{"formula": "SnGe3S2Se2", "sg": "Cm, No. 8", "case": "neutral Li interstitial defect, 32 atoms/cell", "xc": "r2SCAN+rVV10", "calculated widest DOS gap near the Fermi level EF [eV]": 1.016, "calculated energy of the lowest unoccupied state relative to the highest occupied state [eV]": 0.000}
{"formula": "ordered Sc0.5In0.5N", "sg": "Pmc21, No. 26", "case": "neutral N vacancy (site 2 of 2), 32 atoms per supercell, pure elements as reference", "xc": "r2SCAN+D3(BJ)-ATM", "remark": "doubtful: it includes the strain energy of another functional's geometry", "formation enthalpy [eV]": 2.77}
{"formula": "HfPt5Pb2", "sg": "I4/mmm", "xc": "PET-OMat-S (machine-learned potential)", "Voigt–Reuss–Hill shear modulus [GPa]": 34.51, "Young's modulus (Voigt–Reuss–Hill average) [GPa]": 96.03, "max. Γ phonon freq. (computed cell) [cm⁻¹]": 184.9, "Poisson's ratio (Hill)": 0.391, "polycrystalline P-wave velocity [km s⁻¹]": 3.328, "transverse elastic wave velocity in the polycrystal [km s⁻¹]": 1.406}
{"formula": "Co3Zn2Ge2(0001) surface", "sg": "R-3m, No. 166", "case": "19.3 Å slab", "xc": "hybrid DFT (HSE06)", "calculated band-gap energy [eV]": 0.00}
{"formula": "Ta3AsP2", "sg": "P-6m2, No. 187", "xc": "DFT (PBEsol)", "electronic DOS in a window of about ±0.2 eV centered on the Fermi energy [states/eV per atom]": 0.155, "Voigt–Reuss–Hill shear modulus [GPa]": 127.6, "Young's modulus (Voigt–Reuss–Hill average) [GPa]": 317.3, "C11 [GPa]": 294.3, "C12 [GPa]": 118.9, "C13 [GPa]": 163.5}
{"formula": "Pt2NiCuAl6", "sg": "Cm", "case": "(010) surface, 6.2 Å film", "xc": "hybrid DFT (HSE06)", "calculated band-gap energy [eV]": 0.00}
{"formula": "GeSiN2O", "sg": "Pc, No. 7", "case": "P-on-N substitution (site 1 of 4), sublattice concentration 1/16", "xc": "hybrid DFT (HSE06)", "ΔE_sub [eV]": 3.60}
{"formula": "Al3GaC3", "sg": "Pm", "xc": "DFT (r2SCAN)", "crystallographic density Dx [g/cc]": 3.806, "average nearest-neighbor distance [Å]": 1.968, "cell length a [Å]": 5.794, "lattice parameter b [Å]": 3.347, "lattice constant c [Å]": 8.621, "angle β between the conventional lattice vectors a and c [deg]": 102.9}
{"formula": "TiHg2Cd", "sg": "P4/mmm", "case": "neutral Ti-on-Hg antisite, 32-atom cell", "xc": "DFT (r2SCAN)", "avg. 1NN radial relaxation around the defect (+ outward, − inward) [Å]": -0.064, "displacement d_max of the most displaced host atom [Å]": 0.113}
{"formula": "V6RhGa", "sg": "Pm-3, No. 200", "case": "neutral vanadium vacancy, 32 atoms per supercell, pure elements as reference", "xc": "hybrid DFT (HSE06)", "remark": "doubtful: it includes the strain energy of another functional's geometry", "formation enthalpy [eV]": 2.89}
{"formula": "RhNiP", "sg": "P31m, No. 157", "case": "S-on-P substitution (3-fold site), sublattice concentration 1/9", "xc": "PET-OMAD-S (machine-learned potential)", "ΔE_sub [eV]": 1.05}
{"formula": "Cu2SiSe3", "sg": "Imm2", "case": "(100) surface, 11.7 Å film", "xc": "hybrid DFT (HSE06)", "calculated min. direct gap [eV]": 1.025}
{"formula": "Ta3WRu2", "case": "(101)-oriented slab, approx. thickness: 9 Å, orientation: {310} (parent cubic basis), substitution: Co for outermost Ru", "xc": "HSE03", "net spin moment [μB per atom]": 0.13}
{"formula": "Sr2MnTeO6(100) surface", "sg": "I4/m, No. 87", "case": "5.6 Å slab", "xc": "DFT (r2SCAN)", "remark": "not the ground state", "net spin moment [μB per atom]": 0.30}
{"formula": "Be2Pr2GeO7(100) surface", "sg": "P-421m, No. 113", "case": "3.8 Å slab", "xc": "PBEsol+U+SOC", "remark": "not the ground state", "net spin moment [μB per atom]": 0.33}
{"formula": "LaNi6Cu6", "sg": "C2/m, No. 12", "case": "neutral Cu vacancy (site 2 of 3), 26 atoms/cell", "xc": "DFT (PBEsol)", "electronic DOS in a window of about ±0.4 eV centered on the Fermi energy [states/eV per atom]": 0.926}